PBEsol+DMFT run on CdLa2MnO6 in R3, R3 site ordering, fraction of unlike pairs = 57% finished: largest long-lived d-shell local moment in the paramagnetic state = 2.972 Bohr magnetons, largest unscreened (instantaneous) d-shell local moment = 3.171 Bohr magnetons